Computed values

At the HSEsol level, the (001) surface of SrMgAg (Pnma) (8.8 Å film) shows a workfunction of 2.62 eV. At the MS1 level, a (110)-oriented Zn3Cu2Ni surface (P4/mmm) (3.7 Å film) (remark: doubtful: it includes the strain energy of another functional's geometry) shows a specific surface energy of 1.48 J m⁻². At the LDA level, an isolated sheet of InSn2SbSe5 (Cmc21) (2 layers) shows an electron affinity of 3.93 eV. At the PBEsol+U level, CrLaCl3F3 (Fmm2) (remark: doubtful) shows an electron effective mass of 1.22 m_0. At the r2SCAN level, As substituting for Se (next to 6 Pb) in MgPb5SSe5 (P2/m) (1 in 10) shows a substitution energy of 1.62 eV. At the PET-MAD-S 1.6+D3(BJ) (machine-learned potential) level, HfSn2S3Se3 (R3) (remark: without LO-TO splitting) shows an ω_max(Γ) of 322 cm^-1. At the PBEsol level, SnGaTi4 (P-6m2) shows a DOS within ~0.4 eV of E_F of 1.007 states/eV per atom. According to r2SCAN, the (001) surface of lacunar spinel V4GaSe8 (F-43m) (10.0 Å film) has an average nearest-neighbour interatomic distance of 2.417 Å and a shortest interatomic contact of 2.334 Å. According to SOGGA, a Fe dopant on a Cu site in CuAg2Co (Pmm2) (1 in 8) has a DOS within ~0.4 eV of E_F of 0.899 states/eV per atom, a spin polarisation in the vicinity of the Fermi level of -65.35 %, a cell spin magnetic moment of 16.38 μ_B and a largest atomic spin magnetic moment of 2.959 μ_B. According to PBE0-1/3, SrZrAs2O8 (C2/m) has a bulk elastic modulus of 56 GPa. According to PBEsol, neutral Pt on the Fe site (site 2 of 3) in PdPt4Fe5 (C2/m) (30-atom cell) has a DOS within ~0.4 eV of E_F of 0.795 states/eV per atom, a spin polarisation in the vicinity of the Fermi level of -33.32 %, a cell spin magnetic moment of 46.04 μ_B and a largest atomic spin magnetic moment of 2.972 μ_B. According to HSE06, a (100)-oriented Al2GaBN4 surface (I-4) (8.5 Å film) (remark: doubtful: a missing or small moment may come from starting with too little spin, or none) has a calculated VBM–CBM gap of 0.47 eV.